{"formula": "low-density amorphous structure of InGaZnO4 at 4.75 grams per cubic centimetre", "case": "Ga atom (bonded to 5 O; to 4 O without the defect; 3.26 Å from the defect) at an O vacancy (charge +2; the missing O was bonded to 2 In and 1 Zn; nearest metals In at 2.5 Å, Zn at 2.6 Å, In at 2.7 Å, Ga at 3.3 Å and Ga at 3.6 Å)", "xc": "LAK on r2SCAN geometries", "remark": "such values missed their lab check; a learned potential made the glass; the structure isn't a minimum in HSE06; includes a lasting rearrangement of the glass", "⁷¹Ga C_Q [MHz]": -10.2}